DFT results

HSE06 hybrid DFT predicts that interstitial C near the interface of nitrided SiO2 on the polar faces of 4H-SiC (5.6 Å into the amorphous SiO2 from interface 2, the C face, (000-1), of 4H-SiC against nitrided SiO2, bonded to 2 O + 1 Si at charge +2, bonded to 1 O + 2 Si at charge -2, Fermi level at the VBM of 4H-SiC, against graphite) (remark: one site in one model; not checked against measurements) has a defect formation energy E_f for q = +1 of 3.56 eV.